Computed values

When LiSrBi2Br (I4/mmm) is calculated with r2SCAN, the formation energy per atom is -1.08 eV per atom.